When W substituting for Ni at the (011) twin boundary in MnP-type NiSi (3.01 solute atoms per nm²) is calculated with PBEsol + Landauer transport (remark: the same calculation in r2SCAN missed its lab check on pure metals' clean boundaries; may not be converged), the specific resistance added to the clean boundary's is 0.46 fΩ m², the specific resistance is 2.24 fΩ m², the mean electron reflection probability is 56.1 % and the Landauer conductance per area is 0.2505 ×10¹⁵ S/m².
We ran RPBE//r²SCAN+rVV10 on the reaction Zr* + 4 F* + 2 NH3(g) → Zr vacancy + ZrF4(NH3)2(g) at a top Zr atom (originally bonded to 6 F; already out on the surface, 6.4 Å from its lattice site) on fluorinated m-ZrO₂(1̄11) with 18.0 F/nm² (with surface reconstruction, 1.33 nm² surface cell) (remark: not checked against measurements; the last uptake includes an O atom's return to its site; the surface has many rebuilt forms, and lower ones may exist; the surface is metastable, as it has a lower form) and found that its overall reaction energy per atom removed is -0.24 eV.
We ran DFT (r2SCAN) on a complex of Hf replacing Si and a N monovacancy in beta-trisilicon tetranitride (charge state -3, at the N site coordinated by 3 Si at 1.73–1.74 Å) (remark: such values missed their lab check; the frozen core may make Si's shifts 10 to 20% too large) and found that its initial-state Si 2p binding-energy shift from the perfect crystal (mean over 2 atoms 2.0 Å from the defect's centre) is -2.86 eV, its initial-state Si 2p binding-energy shift from the perfect crystal (one atom 2.7 Å from the defect's centre) is -2.09 eV, its initial-state Si 2p binding-energy shift from the perfect crystal (mean over 2 atoms 3.2 Å from the defect's centre) is -1.81 eV and its initial-state Si 2p binding-energy shift from the perfect crystal (one atom 3.7 Å from the defect's centre) is -1.35 eV.
We ran r²SCAN ΔSCF on r²SCAN+rVV10 geometries on a Br atom (bonded to Hf; one of 4 alike) of intact adsorbed HfBr4 on amorphous Si₂N₂O with surface densities of 1.7 NH₂, 3.4 OH and 3.4 NH per nm² (coverage 0.85 × 10¹⁴ cm⁻²) (remark: not checked against measurements; one small patch, and a learned potential made the glass; the surface is metastable, as it has a lower form) and found that its core-level Br 3d5/2 binding-energy shift (relative to Br bonded to Hf in gaseous HfBr4) is -2.30 eV, its initial-state part of the Br 3d5/2 shift (relative to Br bonded to Hf in gaseous HfBr4) is -1.49 eV and its final-state (screening) part of the Br 3d5/2 shift (relative to Br bonded to Hf in gaseous HfBr4) is -0.81 eV.